Calculated properties

Within DFT-PBEsol, Ta$_{2}$Rh (space group I4/mcm) (using the Ta$_{2}$Co cell parameters) is found to have a mean density of states in a window of roughly ±0.2 eV centred on E$_{F}$ of 0.591 states/eV per atom, a Drude ħω_p (rms average over x, y and z) of 3.601 eV, a Drude plasma frequency for light polarized in the basal plane of 3.516 eV, an ω$_{p}$ ∥ c of 3.765 eV, an orientationally averaged ρλ figure of merit of 14.39 10⁻¹⁶ Ω m² and an in-plane ρ$_{0}$ × λ (⊥ c) of 14.87 10⁻¹⁶ Ω m².
Within DFT-PBEsol, MgCdZnTe3 (space group P1) is found to have an electron effective mass of 0.11 m_0.
Within DFT (LDA), In2Ga4PAs5 (space group P3m1) is found to have a calculated energy band gap of 0.00 eV.
ordered In$_{0.5}$Ga$_{0.5}$P$_{0.25}$As$_{0.75}$ (space group R3m) (at 2 GPa) was studied in DFT-PBEsol, where its minimum optical phonon frequency ω$_{min}$ at the Γ point (imaginary modes negative) equals 36.04 cm-1.
CaBeZn$_{2}$O$_{4}$ (space group I-42m) was studied in hybrid DFT (HSE06) (remark: without LO-TO splitting), where its highest Γ-point phonon frequency equals 685 cm-1.
Within hybrid DFT (HSE06), antiferroelectric potassium cyanide is found to have a calculated direct band gap of 7.190 eV.
Within AM05, La$_{2}$Sc$_{3}$P$_{4}$As (space group Imm2) (biaxially strained by +0.8% in the (010) plane) is found to have a mean density of states in a window of roughly ±0.2 eV centred on E$_{F}$ of 0.129 states/eV per atom.
Ag2Pt3Zn (space group P4/mmm) was studied in DFT (LDA), where its mean atomic volume equals 14.7 Å³/atom.
Within SCAN, ordered Hf$_{0.5}$Zr$_{0.5}$Mo (space group Fm-3m) (using the HfTaMo$_{2}$ cell parameters) (remark: doubtful: the average over energy may be far from the value at the Fermi level itself, and can even change the other way) is found to have a mean density of states in a window of roughly ±0.2 eV centred on E$_{F}$ of 1.479 states/eV per atom.
Within DFT-PBEsol, CdInGaSe$_{2}$Te$_{2}$ (space group C2) (under uniaxial strain of +1.2% in the [001] direction) (remark: without LO-TO splitting) is found to have a highest Γ-point phonon frequency of 236 cm-1.
ordered Ga$_{0.5}$Al$_{0.5}$BSb$_{2}$ (space group Cm) was studied in PET-MAD-S 1.6 (machine-learned potential), where its mean atomic volume equals 23.1 Å³/atom.
Within DFT (r2SCAN), CsLi$_{2}$TaS$_{4}$ (space group I-42m) is found to have an electron effective mass of 1.41 m_0.
Al4P3Sb (space group Amm2) (-2.4% uniaxial strain along [100]) was studied in DFT (r2SCAN), where its distance from P to its farthest first-shell neighbor equals 2.452 Å and its average strain perpendicular to the loading direction equals 0.571 %.
Within DFT (LDA), ScAgGa (space group P-6m2) (+1.5% uniaxial strain along [1-100], other dimensions held) is found to have a mean density of states in a window of roughly ±0.2 eV centred on E$_{F}$ of 0.723 states/eV per atom, a Fermi velocity averaged over the Fermi surface of 4.306 10⁵ m/s, an energy difference ΔE with respect to the unstrained lattice of 2.503 meV per atom and an axial stress under uniaxial loading (tensile positive) of 3.091 GPa.
Within DFT (r2SCAN), Zr$_{2}$VRe (space group R-3m) is found to have a mean atomic volume of 18.5 Å³/atom.
In the lab, unstrained Sb2Se3 (orthorhombic, Pnma) shows a band gap of 1.2 eV. Within evGW0@r2SCAN, orthorhombic antimony triselenide (space group Pnma) (biaxially strained by -3% in the (010) plane) is found to have a calculated energy band gap of 1.24 eV.